Simulation summary

Th4N2Bi2SO [C222, No. 21], +1% (100) biaxial strain by HSE06 -> computed bandgap 0.61 eV